ωB97M-V//r²SCAN+rVV10 gives Pt(PF₃)₄ on the (101) face of low-cristobalite SiO₂ bearing 4.9 single silanol groups per nm² (adsorbed without dissociation, 0.61/nm²) (remark: the same calculation in r2SCAN+rVV10 missed its lab check) an electronic adsorption energy ΔE_ads, exothermic negative of -0.73 eV.